Compound, System, Method, Remark, Result
vacuum-separated HfO2 (010) slab containing 6 cation planes and constructed from the non-centrosymmetric orthorhombic structure (space group Pca2_1), "c as the polar axis, uptake of 2 H2O per surface in a 26 Å² cell", HSE06 on r²SCAN+rVV10 geometries, not checked against measurements; sensitive to the arrangement of H; the k-mesh can miss a band edge, ionization energy averaged over both surfaces 8.11 eV; electron affinity averaged over both surfaces 1.86 eV; calculated VBM–CBM gap (counting any surface states) 6.25 eV
W(110) with adsorbed HF, -, rev-vdW-DF2, -, "ΔZPVE on adsorption 0.01 eV; q_Bader(ads) -0.11 e; ΔWF on adsorption, 1.14 nm² per adsorbate -0.01 eV; wavenumber of the stiffest harmonic adsorbate mode 3130 cm-1"
"Si(111), with one H on each top Si atom", "etch step H(g) → H (on its neighbour Si), with none of the surface's bonds parted (the first reaction of H• near the Si-Si back bond of (*Si)3SiH), 1.15 nm² cell", rev-vdW-DF2//r²SCAN+rVV10, not checked against measurements, reaction energy with the separated reactants as the zero of energy -0.59 eV
"SiO2(101) (α-cristobalite, 4.9 single silanols/nm²)", "band of the rock of CH3 bonded to Si (the lower in wavenumber of 2 such; one mode per cell) at the reacting site after the step O-H* + SiMe2(NMe2)2 → O-SiMe2(NMe2)* + HNMe2, computational cell 1.6 nm² in area", rev-vdW-DF2, such values missed their lab check in r2SCAN+rVV10; the product may have lower forms, harmonic frequency 730 cm-1
the aqueous cleavage of the Si-Si bond of SiH(SiH3)(OH)-SiH3 (a cluster model of silicon) by OH⁻, "3 further explicit waters, etchant at 1 mol/L, associative path", ωB97M-V/SMD//B3LYP-D4, this method missed its lab check, electronic part (gas phase) of the Gibbs activation barrier at 25 °C 29.9 kJ/mol; contribution of implicit solvation to the free energy of activation at 25 °C 6.7 kJ/mol; vibrational zero-point term in the activation Gibbs energy at T = 25 °C 2.5 kJ/mol; thermal enthalpy component of the free energy barrier at 25 °C -5.5 kJ/mol; −TΔS contribution to ΔG‡ at 25 °C 15.3 kJ/mol
gaseous VCp, name: (cyclopentadienyl)vanadium, B2GP-PLYP-D3(BJ)//ωB97X-D3(BJ), not checked against measurements; a ground state's spin is unsure, adiabatic electron affinity 0.36 eV; negative-ion vertical detachment energy 0.31 eV
the reaction 1/2 [RhCl(CO)2]2(g) + 1/4 [AlH(CH3)2]2(g) → Rh(s) + 1/2 Al(CH3)Cl2(g) + 2 CO(g) + 1/2 CH4(g), -, ωB97M-V with measured sublimation enthalpies, this method missed its lab check, 298 K reaction enthalpy -0.75 eV
gas-phase ligand-exchange reaction CuI + SiH2Cl2 → CuCl + SiH2ClI, -, PBE0-D3(BJ)//ωB97X-D3(BJ), not checked against measurements; the saddle lies below the separated products, enthalpy barrier at 298 K with respect to the free reactants on the singlet potential energy surface 6.4 kJ/mol